Computed values

- Hf<sub>4</sub>TaSe<sub>10</sub> (C2/m, #12), H<sub>i</sub><sup>×</sup>, 30-atom cell: r²SCAN+D3(BJ) DOS near E<sub>F</sub> (about ±0.4 eV) 0.197 states/eV per atom
- Cd<sub>2</sub>Sc<sub>3</sub>Ag (P4/mmm, #123): DFT-r2SCAN elastic stiffness coefficient c<sub>33</sub> 98.41 GPa, elastic stiffness coefficient c<sub>44</sub> 58.56 GPa, Hill-averaged Poisson ratio 0.289, isotropic aggregate V<sub>P</sub> 4.590 km/s, aggregate shear-wave velocity V<sub>S</sub> 2.498 km/s, θ<sub>D</sub> from elastic constants 299.8 K
- CuAg<sub>3</sub>Cd<sub>2</sub>Ge<sub>2</sub>Se<sub>4</sub>Te<sub>4</sub> (P1, #1): DFT-r2SCAN V/N 28.3 A^3/atom
- CrSb<sub>3</sub>SeS<sub>7</sub> (R3m, #160): vdW-DF-C09 magnetic moment per atom 0.14 μ_B/atom
- Na3Ca3Sb2Bi (P-62m): DFT-HSE06 crystal density 4.015 g/cm3, mean nearest-neighbour distance 3.183 Å, unit-cell parameter a 8.053 Å, c lattice constant 4.726 Å, mean Ca–neighbor distance (15 nearest neighbors) 3.724 Å
- Ni<sub>6</sub>SiS<sub>2</sub> (I4mm, #107), Al<sub>Si</sub>, 1 in 4: PET-OMat-S (machine-learned potential) substitution energy E<sub>sub</sub> -0.18 eV
- Nb2CrMn (P4/mmm), neutral Mn vacancy, 32-atom cell, from the pure elements: DFT-PBEsol formation energy 2.26 eV
- In<sub>2</sub>TeMoO<sub>8</sub> (Cmmm, #65), (010) slab, 10.4 Å film: DFT-HSE06 (remark: doubtful: the cell's symmetry or starting geometry may have kept it from a lower structure) calculated energy band gap 0.52 eV
- TiMo7 (R-3m), neutral Ti-on-Mo antisite (site 2 of 3), 32-atom cell: DFT-r2SCAN DOS near E<sub>F</sub> (about ±0.4 eV) 0.564 states/eV per atom
- MnGa<sub>2</sub>S<sub>2</sub>Se<sub>2</sub> (C2, #5): r²SCAN+rVV10 maximum spin magnetic moment on a single atom 4.365 μB
- TaV<sub>5</sub>Si<sub>2</sub> (P-4m2, #115): PET-OMat-S (machine-learned potential) V/N 13.7 A^3/atom
- SrRhPF (P4/nmm, #129): DFT (LDA) DOS near E<sub>F</sub> (about ±0.4 eV) 0.446 states/eV per atom
- Ca<sub>2</sub>Pt<sub>4</sub>ZnSn<sub>3</sub> (P-4m2, #115), V<sub>Pt</sub><sup>×</sup> (site 2 of 3), 30-atom cell: DFT-r2SCAN mean outward NN displacement Δr around the defect -0.279 Å, maximum host-atom displacement 0.295 Å
- SrTaNO<sub>2</sub> (Ima2, #46): DFT-PBEsol formation energy per atom -2.53 eV atom⁻¹
- BaAg<sub>2</sub>Bi<sub>2</sub> (P4/nmm, #129), (100) slab, 9.9 Å film: DFT-r2SCAN calculated energy band gap 0.00 eV
- KLiCu<sub>2</sub>Cl<sub>4</sub> (I222, #23), Li<sub>Cu</sub><sup>×</sup>, 32-atom cell, from the pure elements: DFT-PBEsol formation energy -2.38 eV
- SnGe2Si2 (P-1), Pb substituting for Sn, 1 in 6: WC (remark: doubtful: it includes the strain energy of another functional's geometry) substitution energy E<sub>sub</sub> 0.69 eV
- Ga<sub>2</sub>BAs<sub>2</sub>Sb (Cm, #8), C<sub>B</sub>, 1 in 5: DFT-HSE06 (remark: doubtful: it includes the strain energy of another functional's geometry) substitution energy E<sub>sub</sub> 3.10 eV
- CrPt<sub>6</sub>In (P4/mmm, #123), Cu<sub>Cr</sub>, 1 in 4: HSEsol DOS near E<sub>F</sub> (about ±0.4 eV) 0.601 states/eV per atom, spin polarisation of the electronic states near the Fermi level 9.90 %, maximum spin magnetic moment on a single atom 3.337 μB
- Rb<sub>2</sub>NiBr<sub>4</sub>Cl<sub>2</sub> (I4/mmm, #139), Rb<sub>i</sub><sup>×</sup>, 36-atom cell, from the pure elements: WC (remark: doubtful: it includes the strain energy of another functional's geometry) formation energy -2.40 eV
- Cu<sub>6</sub>SnO<sub>8</sub> (Fm-3m, #225), V<sub>O</sub><sup>×</sup>, 30-atom cell, from the pure elements: DFT-r2SCAN formation energy 2.23 eV
- Ag2CrGaF8 (Cmmm), (010) surface, 3.8 Å film: DFT-PBEsol maximum spin magnetic moment on a single atom 2.506 μB
- RuNiSi (Pnma, #62): DFT-PBEsol V/N 11.8 A^3/atom
- ordered Cd<sub>0.5</sub>Zn<sub>0.5</sub>S (Cm, #8), V<sub>Cd</sub><sup>×</sup> (site 2 of 2), 32-atom cell: DFT-PBEsol (remark: doubtful: the moment doesn't fit the electron count, so bands are partly filled on this k-mesh) net magnetic moment of the simulation cell (spin only) 0.822 μB, maximum spin magnetic moment on a single atom 0.129 μB